Computed values

| formula | case | theory | remark | result |
|---|---|---|---|---|
| underdense amorphous InGaZnO₄ of density 4.75 g/cm³ | O atom (bonded to 4 In; 3.17 Å from the defect) at interstitial H (charge +1; as a hydroxyl; nearest metals In at 2.7 Å, In at 2.8 Å, Zn at 2.9 Å, In at 3.2 Å and In at 3.6 Å) | HSE06 on r2SCAN geometries | such values missed their lab check; a learned potential made the glass; includes a lasting rearrangement of the glass | ¹⁷O quadrupole coupling constant (C_Q) 2.05 MHz |
| In₂O₃ in the amorphous phase | O atom (bonded to 3 In; 2.00 Å from the defect) at an O vacancy (charge +2; the missing O was bonded to 4 In; nearest metals In at 2.2 Å, In at 2.4 Å, In at 2.4 Å, In at 2.7 Å and In at 4.0 Å) | LAK on r2SCAN geometries | such values missed their lab check; a learned potential made the glass | ¹⁷O quadrupole coupling constant (C_Q) 3.77 MHz |
| non-crystalline In–Ga–Zn oxide with [In]:[Ga]:[Zn] = 3:1:1 | O atom (bonded to 3 In and 1 Zn; 2.75 Å from the defect) at interstitial H (charge -1; as a hydroxyl; nearest metals Zn at 2.5 Å, Ga at 2.5 Å, Zn at 2.5 Å, In at 2.6 Å and In at 2.8 Å) | r2SCAN meta-GGA | such values missed their lab check; a learned potential made the glass; it may ionize in a larger cell; metals trap two of the electrons, and in HSE06 such forms are almost never as stable as charge +1; includes a lasting rearrangement of the glass | ¹⁷O quadrupole coupling constant (C_Q) 3.15 MHz; EFG asymmetry parameter η 0.35 |
| non-crystalline In–Ga–Zn oxide with [In]:[Ga]:[Zn] = 2:1:2 | O atom (bonded to 2 In, 1 Ga and 1 Zn at 1.90 to 2.26 Å), defect-free, quenched sample 4 | LAK on r2SCAN geometries | such values missed their lab check; a learned potential made the glass | ¹⁷O quadrupole coupling constant (C_Q) 0.79 MHz |
| amorphous In-Ga oxide (In:Ga = 1:1) | O atom (bonded to 2 In and 2 Ga; 2.88 Å from the defect) at an O vacancy holding one H (charge -1; as H on metal; the missing O was bonded to 4 In; nearest metals In at 2.1 Å, In at 2.3 Å, In at 2.3 Å, In at 2.6 Å and Ga at 3.1 Å) | HSE06 on r2SCAN geometries | such values missed their lab check; a learned potential made the glass; it may ionize in a larger cell; metals trap two of the electrons, and in HSE06 such forms are almost never as stable as charge +1 | ¹⁷O quadrupole coupling constant (C_Q) -1.84 MHz |
| amorphous gallium-zinc oxide (1:5 Ga:Zn) | O atom (bonded to 4 Zn; 2.31 Å from the defect) at interstitial H (charge +1; as a hydroxyl; nearest metals Zn at 2.3 Å, Zn at 2.4 Å, Zn at 2.5 Å, Zn at 2.7 Å and Zn at 2.7 Å) | HSE06 on r2SCAN geometries | such values missed their lab check; a learned potential made the glass; includes a lasting rearrangement of the glass | ¹⁷O quadrupole coupling constant (C_Q) -2.03 MHz |
| amorphous In-Ga-Zn oxide (In:Ga:Zn = 2:1:1) | O atom (of a hydroxyl; neighbours In at 2.15 Å (which has 5 O), In at 2.25 Å (5 O), In at 2.35 Å (4 O); H at 0.981 Å; 0.98 Å from the defect) at interstitial H (charge -1; as a hydroxyl; nearest metals In at 2.5 Å, In at 2.7 Å, Zn at 2.7 Å, In at 2.8 Å and Ga at 3.0 Å) | r2SCAN meta-GGA | such values missed their lab check; a learned potential made the glass; metals trap two of the electrons, and in HSE06 such forms are almost never as stable as charge +1; includes a lasting rearrangement of the glass | ¹⁷O quadrupole coupling constant (C_Q) -5.64 MHz; EFG asymmetry parameter η 0.49 |
| amorphous gallium-zinc oxide (5:1 Ga:Zn) | O atom (bonded to 3 Ga; to 4 Ga without the defect; 3.36 Å from the defect) at interstitial H (charge +1; as a hydroxyl; nearest metals Ga at 2.3 Å, Ga at 2.4 Å, Ga at 2.5 Å, Ga at 2.5 Å and Ga at 3.1 Å) | r2SCAN meta-GGA | such values missed their lab check; a learned potential made the glass | ¹⁷O quadrupole coupling constant (C_Q) 4.08 MHz; EFG asymmetry parameter η 0.10 |
| non-crystalline In–Ga–Zn oxide with [In]:[Ga]:[Zn] = 1:3:2 | O atom (bonded to 2 In and 1 Ga; 3.00 Å from the defect) at an O vacancy holding two H (charge +2; as one H on metal and a hydroxyl; the missing O was bonded to 2 In and 1 Ga; nearest metals Ga at 1.9 Å, In at 2.1 Å, In at 2.2 Å, Ga at 3.2 Å and Ga at 3.2 Å) | HSE06 on r2SCAN geometries | such values missed their lab check; a learned potential made the glass | ¹⁷O quadrupole coupling constant (C_Q) 5.96 MHz |
| non-crystalline In–Ga–Zn oxide with [In]:[Ga]:[Zn] = 3:1:2 | O atom (bonded to 3 In and 1 Ga; 3.73 Å from the defect) at interstitial H (charge -1; as H on metal; nearest metals Ga at 1.6 Å, In at 2.2 Å, Zn at 3.2 Å, Zn at 3.3 Å and Zn at 3.3 Å) | r2SCAN meta-GGA | such values missed their lab check; a learned potential made the glass; usually not the lowest form at this charge | ¹⁷O quadrupole coupling constant (C_Q) 3.62 MHz; EFG asymmetry parameter η 0.43 |
| amorphous In-Ga-Zn oxide (In:Ga:Zn = 2:2:1) | O atom (bonded to 1 In, 1 Ga and 2 Zn at 1.89 to 2.24 Å), defect-free, quenched sample 3 | LAK on r2SCAN geometries | such values missed their lab check; a learned potential made the glass | ¹⁷O quadrupole coupling constant (C_Q) -2.58 MHz |
| Ga₂O₃ in the amorphous phase | O atom (bonded to 3 Ga; 3.93 Å from the defect) at an O vacancy (charge +2; the missing O was bonded to 3 Ga; nearest metals Ga at 2.2 Å, Ga at 2.4 Å, Ga at 2.7 Å, Ga at 3.4 Å and Ga at 3.5 Å) | r2SCAN meta-GGA | such values missed their lab check; a learned potential made the glass | ¹⁷O quadrupole coupling constant (C_Q) 5.01 MHz; EFG asymmetry parameter η 0.76 |